Calculated properties

When a neutral O vacancy (site 1 of 4) in ZnAl4O7 [C2/c] (48-atom cell, from the pure elements) is calculated with HSE06, the defect formation energy is 6.54 eV. We ran MS-B86bl on neutral antisite vanadium on the molybdenum sublattice in cubic V2MoCr [Fm-3m] (pure-element reservoirs, 32-atom supercell) (remark: doubtful: it includes the strain energy of another functional's geometry) and found that its defect formation energy is 0.18 eV. We ran PET-OMat-S (machine-learned potential) on a neutral Al-on-Pt antisite in CaPtPdAl2 [P4/nmm] (40-atom cell, from the pure elements) and found that its defect formation energy is 2.45 eV. When a neutral vacant copper site (site 2 of 7) in orthorhombic AuCu14Al [Amm2] (pure-element reservoirs, 48-atom supercell) is calculated with r²SCAN, the defect formation energy is 1.33 eV. We ran r2SCAN+rVV10 on a neutral Se vacancy in Cs2SeS2 [Cmc21] (40-atom cell, from the pure elements) and found that its defect formation energy is 0.99 eV. We ran HSE06 on a neutral vacant gallium site (site 2 of 4) in triclinic InGa4BP6 [P1] (pure-element reservoirs, 24-atom supercell) (remark: doubtful: it includes the strain energy of another functional's geometry) and found that its defect formation energy is 4.70 eV. We ran PET-OMat-S (machine-learned potential) on a neutral vacant titanium site (site 2 of 3) in hexagonal MgTi5 [P-6m2] (titanium-rich, 24 atoms/cell) and found that its defect formation energy is 2.13 eV. We ran optB88-vdW on a neutral C-on-As antisite in TiNbCAs [P-3m1] (32-atom cell, from the pure elements) (remark: doubtful: it includes the strain energy of another functional's geometry) and found that its defect formation energy is 2.20 eV.